First-principles data

At the HSE06@PBE level, CsAlCl2Br2 (R3m) shows a calculated Eg (direct) of 2.976 eV.